First-principles data

1. CdZn5S4Te2 (P3m1), Bi substituting for Te (site 1 of 2), 1 in 8: r²SCAN lattice constant a 4.028 angstrom, cell parameter along the c axis 20.04 angstrom, average nearest-neighbor distance at the 4-coordinate dopant site 2.621 angstrom, relative variation of the volume per atom 0.074 %